Computed values

With hybrid DFT (HSE06), we obtain for strontium gold arsenide (SrAuAs) [P-6m2] ((0001)-plane biaxial strain: +1.2%) a volume of 25.6 Å³ per atom.

Calculations on the Co-Au-Sn compound Co2AuSn4 [R-3m] (at 2.5 gigapascals) with DFT (r2SCAN) yield a lattice constant a of 4.128 Å, a lattice constant c of 26.95 Å, a density of 9.890 g/cm³, a mean distance to the nearest neighbour of 2.600 Å, a shortest distance from Sn to its first shell of neighbours of 2.570 Å and a longest distance from Sn to its first shell of neighbours of 3.158 Å.

With PET-MAD-S 1.6 (machine-learned potential), we obtain for Sr3SnS [Pm-3m] a bulk modulus of 36 GPa.

With DFT-LDA, we obtain for CaZnCdSeO6 [R3] an energy of formation of -1.64 eV per atom.

Calculations on Ti2TaV3C4 [P-3m1] (at 4 GPa) with r2SCAN+rVV10 yield a net moment of 0.24 μB per atom.

Calculations on Al2TeSe2 [P1] (on the lattice of Ga2TeSe2) with HSE12 yield a calculated band gap of 3.21 eV.

In experiments on unstrained Nb (Im-3m), the band gap is 0 eV (a metal, no gap). With WC, we obtain for Nb [Im-3m] (-3% uniaxial strain along [001]) a calculated band gap of 0.00 eV.

Calculations on lead tin zirconium oxide (Pb2SnZrO6) [P4/mmm] with rSCAN yield a calculated band gap of 2.85 eV.